Within PBEsol, tetragonal Ta2V2GeSi [P4mm, tetragonal] (remark: doubtful: the cell is unstable against strain in DFT) is found to have an elastic constant C11 of 239.4 GPa, an elastic constant C12 of 255.4 GPa, an elastic constant C13 of 130.6 GPa, an elastic constant C33 of 398.8 GPa and an elastic constant C44 of 111.8 GPa. ScFe2In [Fm-3m] was studied in SevenNet-0 (machine-learned potential), where its elastic constant C11 equals 98.83 GPa, its elastic constant C12 equals 106.9 GPa and its elastic constant C44 equals 4.22 GPa. tetragonal Hf3ZrSn2 [P-4m2, tetragonal] was studied in PET-OMAD-S (machine-learned potential), where its elastic constant C11 equals 102.0 GPa, its elastic constant C12 equals 102.1 GPa, its elastic constant C13 equals 84.84 GPa, its elastic constant C33 equals 203.4 GPa and its elastic constant C44 equals 24.31 GPa. Within PET-OMat-S (machine-learned potential), cubic RhGa3 [Pm-3m, cubic] (remark: doubtful: the cell is unstable against strain in DFT) is found to have an elastic constant C11 of 109.2 GPa, an elastic constant C12 of 96.25 GPa and an elastic constant C44 of -14.48 GPa. Within MACE-MPA-0 (machine-learned potential), GaZrCN [R3m] (remark: doubtful: the cell is unstable against strain in DFT) is found to have an elastic constant C11 of 257.2 GPa, an elastic constant C12 of 160.2 GPa, an elastic constant C13 of 57.98 GPa, an elastic constant C33 of 252.6 GPa and an elastic constant C44 of -182.3 GPa. Within MACE-MPA-0 (machine-learned potential), tetragonal Pd2Cu2Sn [I4mm, tetragonal] is found to have an elastic constant C11 of 119.8 GPa, an elastic constant C12 of 122.0 GPa, an elastic constant C13 of 99.66 GPa, an elastic constant C33 of 198.3 GPa and an elastic constant C44 of 43.63 GPa. tetragonal AuZn2Ga [P4/mmm, tetragonal] was studied in PET-MAD-S 1.6 (machine-learned potential), where its elastic constant C11 equals 73.59 GPa, its elastic constant C12 equals 77.59 GPa, its elastic constant C13 equals 76.14 GPa, its elastic constant C33 equals 209.1 GPa and its elastic constant C44 equals 39.49 GPa. Within SevenNet-l3i5 (machine-learned potential), rhombohedral La2Ru3Co [R-3m, rhombohedral] is found to have an elastic constant C11 of 142.2 GPa, an elastic constant C12 of 142.9 GPa, an elastic constant C13 of 105.8 GPa, an elastic constant C33 of 127.3 GPa and an elastic constant C44 of 9.96 GPa. Within EAM (force field), MoCuAl2 [P4/mmm] (remark: doubtful: it relaxed to a cell whose proportions differ from the given one's by over 8%) is found to have an elastic constant C11 of 93.58 GPa, an elastic constant C12 of 96.76 GPa, an elastic constant C13 of 66.99 GPa, an elastic constant C33 of 98.22 GPa and an elastic constant C44 of 40.46 GPa. Within HISS, tetragonal dilead silicate [I4/mmm, tetragonal] (remark: doubtful: the cell is unstable against strain in DFT) is found to have an elastic constant C11 of 192.8 GPa, an elastic constant C12 of 99.00 GPa, an elastic constant C13 of 39.98 GPa, an elastic constant C33 of 48.21 GPa and an elastic constant C44 of -82.21 GPa. rhombohedral Ba2ZnSi [R3m, rhombohedral] was studied in PET-OMAD-S (machine-learned potential), where its elastic constant C11 equals 60.07 GPa, its elastic constant C12 equals 8.03 GPa, its elastic constant C13 equals -1.07 GPa, its elastic constant C33 equals -2.87 GPa and its elastic constant C44 equals -0.69 GPa. rhombohedral AuCuF6 [R-3, rhombohedral] was studied in PBEsol (remark: doubtful: two programs disagree under PBEsol), where its elastic constant C11 equals 46.44 GPa, its elastic constant C12 equals -0.66 GPa, its elastic constant C13 equals 24.41 GPa, its elastic constant C33 equals 66.24 GPa, its Poisson's ratio (Hill average) equals 0.202 and its longitudinal speed of sound in a polycrystal equals 3.044 km/s. Ca3Nb2O8 [R-3m] was studied in PBEsol (remark: doubtful: the cell is unstable against strain in DFT), where its elastic constant C11 equals 109.0 GPa, its elastic constant C12 equals 62.41 GPa, its elastic constant C13 equals 82.94 GPa, its elastic constant C33 equals 254.6 GPa and its elastic constant C44 equals -114.7 GPa. Within SevenNet-l3i5 (machine-learned potential), cubic RuGaGe [F-43m, cubic] is found to have an elastic constant C11 of 114.9 GPa, an elastic constant C12 of 128.4 GPa and an elastic constant C44 of -18.40 GPa. tetragonal Ag2ZnPbO4 [I-4, tetragonal] was studied in SevenNet-0 (machine-learned potential), where its elastic constant C11 equals 86.14 GPa, its elastic constant C12 equals 91.96 GPa, its elastic constant C13 equals 70.96 GPa, its elastic constant C33 equals 71.39 GPa and its elastic constant C44 equals 9.81 GPa. tetragonal MgTaPd6 [P4/mmm, tetragonal] was studied in EAM (force field), where its elastic constant C11 equals 127.5 GPa, its elastic constant C12 equals 137.7 GPa, its elastic constant C13 equals 125.7 GPa, its elastic constant C33 equals 143.5 GPa and its elastic constant C44 equals 49.71 GPa.